PBEsol gives the Ba4Zr3O10 member of the Ruddlesden-Popper homologous series (stress-free, space group Cmce) (remark: not checked against measurements; its symmetry isn't settled) a lowest Γ-point optical phonon frequency (34-atom cell, no LO-TO splitting) of 18 cm^-1 and a highest optic-mode wavenumber at the Brillouin-zone centre (cell of 34 atoms, LO–TO splitting omitted) of 782 cm^-1.
PBEsol predicts that the 8-formula-unit perovskite SrTiO3 cell containing 1 Ga and 1 Ta in place of Ti atoms (lowest arrangement found, stress-free, space group R3) (remark: not checked against measurements) has a lowest Γ-point optical phonon frequency (40-atom cell, no LO-TO splitting) of 55 cm^-1 and a highest optic-mode wavenumber at the Brillouin-zone centre (cell of 40 atoms, LO–TO splitting omitted) of 858 cm^-1.